DFT results

BiSbSe2Te, Cl_Se (next to 1 Bi and 2 Sb) in a sheet, substitution level 1/8
functional: PBEsol
remark: doubtful
M_tot per cell: 0.491 Bohr magnetons
largest single-site spin moment (m_max): 0.023 Bohr magnetons

ordered Mg0.5Zn0.5Se, thin film exposing the (11-20) face, thickness ≈ 8 Å
functional: PBEsol
IP: 6.1 eV

chlorargyrite (silver chloride), (001) facet, thickness t = 11.2 Å
functional: r²SCAN
conduction band minimum below the vacuum level: 4.2 eV
observed: AgCl (Fm-3m): electron affinity = 3 eV

ZrHfS2Se2 in P3m1, N_S (next to 3 Zr), substitution level 1/8
functional: PBE+D3(BJ)
remark: doubtful
M_tot per cell: 0.101 Bohr magnetons
largest single-site spin moment (m_max): 0.014 Bohr magnetons

Mg2GeSiO6 in R3, Cu_Mg (site 2 of 2), substitution level 1/8
functional: PBEsol+D3(BJ)
remark: doubtful: it includes the strain energy of another functional's geometry
substitutional energy: 5.6 eV

AuCu in Pmmn, (100) surface, 8.4 Å film
functional: EAM (force field)
E_surf: 1.6 J/m2

ScInN2 in R-3m, neutral Sc-on-In antisite, 32-atom cell
functional: r²SCAN
average outward movement of the atoms coordinating the defect site: -0.033 angstrom
maximum host-atom displacement Δr_max: 0.050 angstrom

MgZnO2 in P3m1, (11-20) surface, 8.2 Å film
functional: r²SCAN
conduction band minimum below the vacuum level: 3.2 eV

WMoGe2Si2 in Cm, neutral W-on-Mo antisite, 36-atom cell
functional: r²SCAN
electronic density of states near the Fermi level (within about 0.4 eV): 0.154 states/eV per atom

(100)-oriented Al2GaCa3Sb surface in Imm2, thickness t = 8.6 Å
functional: SevenNet-l3i5 (machine-learned potential)
E_surf: 0.6 J/m2

3C-SiC in F-43m
functional: PBEsol
remark: doubtful
average high-frequency dielectric constant: 7.069
long-wavelength refractive index n_∞ averaged over polarisation directions: 2.659
observed: electronic permittivity = 6.52 (3C, 300 K), refractive index = 2.64 (β (zincblende))

MoW3SSe7 in P3m1
functional: LDA
theoretical largest spacing between adjacent energy levels near the Fermi level: 0.736 eV
theoretical E_LUMO − E_HOMO: 0.736 eV

Cd6Se5Te in P3m1, neutral Te_Se (site 5 of 5), 36-site supercell
functional: PBEsol
average outward movement of the atoms coordinating the defect site: 0.135 angstrom
maximum host-atom displacement Δr_max: 0.142 angstrom

AgP2 in P21/c, (001) surface, 10.7 Å film
functional: PBEsol
average nearest-neighbor distance: 2.261 angstrom
film thickness (nucleus to nucleus): 9.603 angstrom
closest atom–atom distance: 2.115 angstrom

(11-20)-oriented CSi3 surface in R3m, thickness t = 5.0 Å
functional: PBE
workfunction: 4.9 eV

ScTaO4 in P-1
functional: r²SCAN
theoretical direct gap E_g,dir: 4.030 eV

TiSiC2 in R3m, Sb_Si, biaxially strained by -1% in the ordered crystal's own (0001) plane, 1 out of 16
functional: LDA
remark: doubtful: it includes the strain energy of another functional's geometry
substitutional energy: 2.8 eV

(100)-oriented Mo2W3Nb2 surface in C2/m, thickness t = 4.9 Å
functional: r²SCAN
remark: doubtful: it includes the strain energy of another functional's geometry
E_surf: 3.2 J/m2

tantala (Ta2O5) in Pbam, As_O (site 1 of 3), substitution level 1/20
functional: HSE06@PBE
theoretical largest spacing between adjacent energy levels near the Fermi level: 2.017 eV
theoretical E_LUMO − E_HOMO: 2.017 eV
M_tot per cell: 1 Bohr magnetons
largest single-site spin moment (m_max): 0.308 Bohr magnetons
observed: undoped Ta2O5 (phase not stated): band gap = 3.9 eV

wurtzite mercury selenide
functional: PBEsol
unit-cell edge length a: 4.346 angstrom
c-axis length: 7.103 angstrom
volumetric mass density: 7.990 g cm⁻³
average nearest-neighbor distance: 2.660 angstrom
closest atom–atom distance: 2.660 angstrom
observed: HgSe (cubic, F-43m): density = 8.21 g/cm³ (298 K)

Ru2ZnSi in P4/mmm
functional: RPBE
theoretical E_gap: 0.0 eV

stannite ZnCu2GeTe4, Mn_Cu, substitution level 1/8
functional: PBEsol
substitutional energy: 0.6 eV

(11-20)-oriented ZnCdNF surface in P3m1, thickness t = 5.1 Å
functional: PBEsol
average nearest-neighbor distance: 2.016 angstrom
film thickness (nucleus to nucleus): 3.610 angstrom
closest atom–atom distance: 1.880 angstrom

GeCrTe3 in R-3, freestanding sheet, layer number N = 1
functional: PBE+D3(BJ)
cleavage energy: 0.4 J/m2